{"formula": "Au2 Cu5 Pd4", "sg": "C2/m, monoclinic", "case": "(001) facet, slab thickness = 11.6 Å", "xc": "PET-OMat-S (machine-learned potential)", "specific surface energy [J m-2]": 1.31}